DFT results

InN (space group F-43m), (110) surface, 7.1 Å film; DFT (PBE); mean nearest-neighbour (NN) spacing 2.130 Å; slab thickness d between the centres of the outermost atoms 5.461 Å; shortest interatomic contact 2.088 Å